DFT results

According to DFT (r2SCAN), La$_2$NiSn$_3$ (space group Cm, monoclinic) has an elastic modulus c$_{44}$ of 41.7 GPa, an elastic modulus c$_{55}$ of 21.9 GPa, an elastic modulus c$_{66}$ of 31.7 GPa, an elastic modulus c$_{15}$ of 0.0 GPa, an elastic modulus c$_{25}$ of 9.6 GPa and an elastic modulus c$_{35}$ of -1.2 GPa.

According to DFT (r2SCAN), CaNi2In2 (space group C2/m) has an elastic modulus c$_{44}$ of 44.6 GPa, an elastic modulus c$_{55}$ of 26.6 GPa, an elastic modulus c$_{66}$ of 23.4 GPa, an elastic modulus c$_{15}$ of -4.3 GPa, an elastic modulus c$_{25}$ of 2.7 GPa and an elastic modulus c$_{35}$ of -12.7 GPa.

According to DFT (r2SCAN), Ti$_5$Cu$_2$Ga$_5$ (space group C2/m, monoclinic) has an elastic modulus c$_{11}$ of 224 GPa, an elastic modulus c$_{12}$ of 60.8 GPa, an elastic modulus c$_{13}$ of 70.2 GPa, an elastic modulus c$_{22}$ of 231 GPa, an elastic modulus c$_{23}$ of 109 GPa and an elastic modulus c$_{33}$ of 202 GPa.

According to DFT (r2SCAN), Ag2F5 (space group C2/m) has an elastic modulus c$_{44}$ of 12.7 GPa, an elastic modulus c$_{55}$ of 15.3 GPa, an elastic modulus c$_{66}$ of 7.2 GPa, an elastic modulus c$_{15}$ of 3.0 GPa, an elastic modulus c$_{25}$ of 14.1 GPa and an elastic modulus c$_{35}$ of 7.2 GPa.